Sc4SnN2S [P-6m2] was studied in r2SCAN, where its ΔE_f equals -1.8 eV/atom.

Nd2MoO4(SeO3)2 [P-1] was studied in r2SCAN, where its ΔE_f equals -2.3 eV/atom.

Within r2SCAN, Mn2CoSb [Imm2] is found to have a ΔE_f of 0.0 eV/atom.

Within r2SCAN, GdFe5P3 [Pnma] is found to have a ΔE_f of -0.6 eV/atom.

Cs2USe2Br2 [I4/mmm] was studied in r2SCAN+rVV10, where its ΔE_f equals -1.8 eV/atom.

Within r2SCAN, K2PaU3O12 [R-3m] is found to have a ΔE_f of -3.2 eV/atom.

Nb2Cr3Al [R-3m] was studied in r2SCAN, where its ΔE_f equals 0.0 eV/atom.

Rb3LaBr6 [P21/c] was studied in r2SCAN+rVV10, where its ΔE_f equals -2.1 eV/atom.

Within r2SCAN, HfTiAu6 [C2/m] is found to have a ΔE_f of -0.4 eV/atom.

Within r2SCAN+U, LaCrTaO6 [P-31c] is found to have a ΔE_f of -3.0 eV/atom.

Within r2SCAN+rVV10, KMg4Sb3 [P4/mmm] is found to have a ΔE_f of -0.6 eV/atom.

Er2Ni3B6 [Cmmm] was studied in r2SCAN, where its ΔE_f equals -0.6 eV/atom.